First-principles data

According to GGA-PBEsol, a slab model of the (110) surface of MgZnO2 (about 8 Å thick ({100} on the underlying cubic axes), with Hg for the outermost Zn) has a work function of 3.5 eV.
At the GGA-PBE level, a (100) film of TiSi (about 11 Å thick, with Hf for the outermost Ti) shows a work function of 3.6 eV.